Formula; Method; Remark; Exchange rate per path with a surface atom at 25 °C [s⁻¹]; Exchange rate per path with a surface atom at 100 °C [s⁻¹]; Exchange rate per path with a surface atom at 250 °C [s⁻¹]; Exchange rate per path with a surface atom at 400 °C [s⁻¹]
lone Mn ad-atom on Ag(100); transition-state theory on r2SCAN+rVV10; "this method missed its lab check on barriers; the prefactor is assumed, and may be tenfold off"; 290; 30000; 6.1e+06; 1.2e+08